Computed values

Task: estimate the HSE06 ΔSCF on r2SCAN+rVV10 geometries result for a C atom (in C11H20O2; bonded to 3 H and C; one of 6 alike) of reacted 2,2,6,6-tetramethyl-3,5-heptanedione (enol) (turned into C12H23O2 (with CH3 from the slab, on Si)) on am-SiO₂ with a surface concentration of 4.1 Si-CH₃ moieties per nm² (surface concentration Γ = 0.34 nm⁻²) (remark: its lab check passed, but had no case like this; one small patch, and a learned potential made the glass; other products may be lower).
Answer: core-level C 1s binding energy (from the vacuum level of the adsorbate-free surface, calibrated to one measured line) 289.30 eV